[r²SCAN+rVV10] Fe1 H2 Mg2 O5 (P6₃/mmc): formation energy = -1.98 eV/atom
[r2SCAN] YCoSi₂ (yttrium cobalt silicide) (P2₁/m): volume = 16.1 Å³/atom
[r2SCAN] WRu3B (Pm-3m): formation energy = 0.09 eV/atom
[r²SCAN+DMFT at 600 K with a fixed double counting, paramagnetic] Gd-Hf-Fe compound GdHf₄Fe₅ (P4/mmm), double counting: fixed, bands: r2scan, kelvin: 600: paramagnet's gap by DMFT = 0.0 eV, mass enhancement by DMFT = 1.30, electronic heat capacity coefficient γ by DMFT, per formula unit = 12.5 mJ/(mol K²), paramagnet's largest lasting local moment along one axis by DMFT = 0.30 μB, largest instantaneous local moment along one axis by DMFT = 1.67 μB
[r2SCAN] As8 Cd1 Ga6 Ge1 (100) (F4̄3m): surface energy = 0.80 J/m2
[r2SCAN] TiO2 (P42/nnm): electronic permittivity by r2SCAN = 3.64; vs experiment: TiO2 (rutile, P42/mnm): electronic permittivity = 7 (single crystal, direction not clearly stated)
[r²SCAN+U] Fe4 Mg3 Mn1 Mo4 O16 (P2): gain of the lowest order found, collinear or not, over the try's own = 3.5 meV per magnetic atom, gain of a non-collinear order with the crystal held = 2.4 meV per magnetic atom, angle between the nearest spins that lie on no one line = 140 °, gain of a non-collinear order over the lowest collinear one = 3.5 meV per magnetic atom, gain of a non-coplanar order over the lowest flat or collinear one = 0.0 meV per magnetic atom, lead of the lowest order, collinear or not, over parallel spins = 260 meV per magnetic atom
[r2SCAN] BaVC (barium vanadium carbide) (P4/nmm): volume = 26.6 Å³/atom
[r2SCAN] GaTi₃N₄ (gallium titanium nitride) (R3m): net magnetic moment = 0.00 μB/atom
[PBEsol] manganese mononitride (Pmn2₁): density = 6.02 g/cm³
[r²SCAN+rVV10] Ni4 Sb1 Te7 V4 (Pm): formation energy = -0.37 eV/atom
[r²SCAN+rVV10] As1 Hf1 La1 O6 (P1̄): density = 7.13 g/cm³, energy above competing phases = 28 meV/atom, cohesive energy = 6.49 eV/atom
[r²SCAN+U] Ca₄Ru₃VO₁₄ (calcium ruthenium vanadium oxide) (C2): volume = 11.9 Å³/atom
[r2SCAN] Zr₂Cr₃Si₅ (zirconium chromium silicide) (P6₃/mmc): formation energy = -0.28 eV/atom
[r2SCAN] Nd₂Cu₄PdO₈ (neodymium copper palladium oxide) (P4/mmm): volume = 13.8 Å³/atom
[r2SCAN] V-In-Ga compound V₆InGa (Pm3̄), (100)-oriented surface: surface energy = 1.99 J/m2